Simulation summary

Formula	Symmetry	System	Theory	Remark	Result
PdAuSb2	P-3m1	(10-10) surface, 7.4 Å film	r2SCAN+SOC	-	density of states within about 0.2 eV of the Fermi energy 0.504 states/eV per atom
LuCuSi(112̄0) surface	P6₃/mmc, no. 194	6.1 Å film	hybrid DFT (HSE06)	-	density of states within about 0.2 eV of the Fermi energy 0.564 states/eV per atom
Ti₂Cr₂C₃N(112̄0) surface	R3̄m, no. 166	5.9 Å film	DFT (r2SCAN)	-	density of states within about 0.2 eV of the Fermi energy 0.526 states/eV per atom
Pd₂NiAu(112̄0) surface	R3̄m, no. 166	8.3 Å film	AM05	-	density of states within about 0.2 eV of the Fermi energy 1.498 states/eV per atom; degree of spin polarisation around E_F -68.86 %; maximum spin magnetic moment on a single atom 0.971 Bohr magnetons
Pt₇Ga₂Sn(100) surface	I4/mmm, no. 139	6.1 Å film	LDA (VWN)	-	density of states within about 0.2 eV of the Fermi energy 0.591 states/eV per atom
MgLa₂Y(100) surface	C2/m, no. 12	10.5 Å film	hybrid DFT (HSE06)	doubtful	density of states within about 0.2 eV of the Fermi energy 0.989 states/eV per atom
NbCu₂(112̄0) surface	P6/mmm, no. 191	4.2 Å film	mBEEF	-	density of states within about 0.2 eV of the Fermi energy 1.153 states/eV per atom
Ba₂IrO₃	Immm, no. 71	-	DFT (PBEsol)	-	density of states within about 0.2 eV of the Fermi energy 0.256 states/eV per atom; G_VRH 52.71 GPa; Young's modulus (Voigt–Reuss–Hill average) 136.7 GPa; VRH Poisson's ratio 0.297; speed of sound (longitudinal, polycrystalline) 4.656 km s⁻¹; transverse elastic wave velocity in the polycrystal 2.503 km s⁻¹